Sn2Ge2SSe3 (R3m), neutral Sn-on-S antisite, 32-atom cell | GGA-PBE | average outward breathing displacement of the defect's nearest neighbours 0.028 angstrom | greatest distance moved by any host atom 0.192 angstrom
calcium aluminum silicide (CaAl2Si2) (P-3m1), neutral missing calcium atom, +1% biaxial strain in the (0001) plane, 30-atom supercell | GGA-PBE | average outward breathing displacement of the defect's nearest neighbours -0.037 angstrom | greatest distance moved by any host atom 0.050 angstrom
LaY intermetallic (R3m), neutral missing lanthanum atom (site 1 of 3), 24-site supercell | r²SCAN | average outward breathing displacement of the defect's nearest neighbours -0.016 angstrom | greatest distance moved by any host atom 0.070 angstrom
AlB5N6 (P31m), neutral missing boron atom (site 2 of 2), 36-site supercell | GGA-PBE | average outward breathing displacement of the defect's nearest neighbours 0.131 angstrom | greatest distance moved by any host atom 0.178 angstrom
niobium tungsten molybdenum sulfide (NbWMo2S8) (P3m1), neutral missing sulfur atom (site 6 of 8), 36-site supercell | PBE+D3(BJ) | average outward breathing displacement of the defect's nearest neighbours 0.002 angstrom | greatest distance moved by any host atom 0.083 angstrom
Na3AgIn2 intermetallic (Fd-3m), neutral missing silver atom, 24-site supercell | GGA-PBEsol | average outward breathing displacement of the defect's nearest neighbours -0.037 angstrom | greatest distance moved by any host atom 0.050 angstrom
magnesium zirconium oxide (Mg2Zr3O8) (P6_3mc), neutral missing zirconium atom, 26-site supercell | r²SCAN | average outward breathing displacement of the defect's nearest neighbours 0.198 angstrom | greatest distance moved by any host atom 0.565 angstrom
Ga2AlPAs2 (Imm2), neutral gallium antisite on the aluminum site, 30-site supercell | GGA-PBE | average outward breathing displacement of the defect's nearest neighbours 0.007 angstrom | greatest distance moved by any host atom 0.010 angstrom
GaAl4As3Sb2 (Cm), neutral Sb-on-Al antisite (site 1 of 4), 30-atom cell | GGA-PBE | average outward breathing displacement of the defect's nearest neighbours 0.258 angstrom | greatest distance moved by any host atom 0.329 angstrom
Na2Li2TeSe (R3m), neutral missing selenium atom, 24-site supercell | GGA-PBEsol | average outward breathing displacement of the defect's nearest neighbours 0.020 angstrom | greatest distance moved by any host atom 0.436 angstrom
T2-MgAl2C2, neutral carbon antisite on the aluminum site, 30-site supercell | GGA-PBEsol | average outward breathing displacement of the defect's nearest neighbours -0.210 angstrom | greatest distance moved by any host atom 0.412 angstrom
manganese nickel phosphide (MnNiP) (P-62m), neutral missing phosphorus atom (next to 3 Mn and 6 Ni), 27-site supercell | GGA-PBEsol | average outward breathing displacement of the defect's nearest neighbours -0.049 angstrom | greatest distance moved by any host atom 0.102 angstrom
CaIn2 intermetallic (P6_3/mmc), neutral calcium antisite on the indium site, 36-site supercell | GGA-PBEsol | average outward breathing displacement of the defect's nearest neighbours 0.029 angstrom | greatest distance moved by any host atom 0.131 angstrom
MgGeO3 (C2/m), neutral missing oxygen atom (next to 1 Ge and 2 Mg), 30-site supercell | GGA-PBEsol | average outward breathing displacement of the defect's nearest neighbours 0.032 angstrom | greatest distance moved by any host atom 0.227 angstrom
Mg14SiBi (Amm2), neutral missing magnesium atom (site 6 of 7), 32-site supercell | GGA-PBE | average outward breathing displacement of the defect's nearest neighbours -0.161 angstrom | greatest distance moved by any host atom 2.563 angstrom
yttrium scandium nitride (Y2Sc3N5) (R-3m), neutral missing yttrium atom, 30-site supercell | LDA | average outward breathing displacement of the defect's nearest neighbours 0.171 angstrom | greatest distance moved by any host atom 0.174 angstrom
zinc-blende InN, neutral missing nitrogen atom, 32-site supercell | r²SCAN | average outward breathing displacement of the defect's nearest neighbours -0.040 angstrom | greatest distance moved by any host atom 0.040 angstrom
Be12Ti (I4/mmm), neutral Be vacancy (14-fold site), 52-atom cell | r²SCAN | average outward breathing displacement of the defect's nearest neighbours 0.019 angstrom | greatest distance moved by any host atom 0.095 angstrom
CuAl7 (C2/m), neutral Cu vacancy, 32-atom cell | r²SCAN | average outward breathing displacement of the defect's nearest neighbours 0.002 angstrom | greatest distance moved by any host atom 0.037 angstrom
NaBH8O7 (P-1), neutral missing oxygen atom (site 5 of 7), 34-site supercell | PBE+D3(BJ) | average outward breathing displacement of the defect's nearest neighbours -1.043 angstrom | greatest distance moved by any host atom 1.092 angstrom
epsilon-FeSi (P213), neutral Si vacancy, 32-atom cell | GGA-PBE | average outward breathing displacement of the defect's nearest neighbours -0.036 angstrom | greatest distance moved by any host atom 0.094 angstrom
ordered Hf0.25Zr0.75 (P-6m2), neutral missing zirconium atom (next to 12 Zr), 36-site supercell | GGA-PBEsol | average outward breathing displacement of the defect's nearest neighbours -0.020 angstrom | greatest distance moved by any host atom 0.037 angstrom
TaMoCo4 intermetallic (F-43m), neutral missing cobalt atom, 24-site supercell | GGA-PBEsol (remark: doubtful: the result may have an error that comes from the set-up or the analysis) | average outward breathing displacement of the defect's nearest neighbours -0.084 angstrom
WMo3S8 (Pmm2), neutral S vacancy (site 1 of 4), 24-atom cell | r2SCAN+D3(BJ) | average outward breathing displacement of the defect's nearest neighbours -0.035 angstrom | greatest distance moved by any host atom 0.046 angstrom
TeSO6 (R-3), neutral missing sulfur atom, 32-site supercell | GGA-PBEsol | average outward breathing displacement of the defect's nearest neighbours 0.034 angstrom | greatest distance moved by any host atom 0.134 angstrom
copper indium oxide (CuIn2O4) (Fd-3m), neutral missing copper atom, 28-site supercell | GGA-PBE | average outward breathing displacement of the defect's nearest neighbours 0.177 angstrom | greatest distance moved by any host atom 0.186 angstrom
titanium niobium tantalum carbide (TiNb2TaC4) (P2/m), neutral niobium antisite on the tantalum site, 32-site supercell | GGA-PBE | average outward breathing displacement of the defect's nearest neighbours 0.009 angstrom | greatest distance moved by any host atom 0.009 angstrom
CdInAlO4 (Cm), neutral Cd vacancy, under -1.6% of biaxial strain in the (11-20) plane (on the ordered crystal's own axes), 28-atom cell | GGA-PBEsol | average outward breathing displacement of the defect's nearest neighbours -0.013 angstrom | greatest distance moved by any host atom 0.103 angstrom
Ge6SeTe5 (Cm), neutral missing tellurium atom (site 1 of 5), 36-site supercell | r²SCAN | average outward breathing displacement of the defect's nearest neighbours -0.105 angstrom | greatest distance moved by any host atom 0.710 angstrom
ZrTi2GeO8 (Pm), neutral missing oxygen atom (site 7 of 8), 24-site supercell | r²SCAN | average outward breathing displacement of the defect's nearest neighbours -0.111 angstrom | greatest distance moved by any host atom 0.320 angstrom
silver tantalum oxide (AgTaO3) (R-3c), neutral silver antisite on the tantalum site, 30-site supercell | GGA-PBE | average outward breathing displacement of the defect's nearest neighbours 0.204 angstrom | greatest distance moved by any host atom 0.762 angstrom
Sn2Ge7Si3 (P3m1), neutral missing germanium atom (site 3 of 7), 36-site supercell | GGA-PBE | average outward breathing displacement of the defect's nearest neighbours -0.318 angstrom | greatest distance moved by any host atom 0.744 angstrom